Calculated properties

Ta2NbMo3 [I4/mmm], -0.75% biaxial strain in the (001) plane
functional: DFT (r2SCAN)
V/N: 17 Å^3/atom

HfNiGe2 [Pmn2_1, #31], (100)-plane biaxial strain: +3%
functional: DFT (r2SCAN)
V/N: 17 Å^3/atom